First-principles data

r2SCAN+U gives Ba5O14V5 (space group C2, #5) an electron effective mass of 9.60 m_e.

r²SCAN predicts that CaO3Ru (space group Cmcm, #63) has an electron effective mass of 1.30 m_e.

r²SCAN gives Cs2Sb4O11 (space group C2/m) an electron effective mass of 0.39 m_e.

r2SCAN+U predicts that O6Ti2V (space group Pnnm, #58) has an electron effective mass of 3.40 m_e.

r2SCAN+rVV10 gives GaHSe (space group Cm, #8) an electron effective mass of 0.55 m_e.

r²SCAN predicts that LaO3Sc (space group P63/mmc, #194) has an electron effective mass of 1.00 m_e.

r2SCAN+rVV10 predicts that Ag(NH3)CN (space group Pbcm) has an electron effective mass of 0.68 m_e.

r2SCAN+U+rVV10 predicts that Fe2VBr8 (space group C2/m) has an electron effective mass of 15.00 m_e.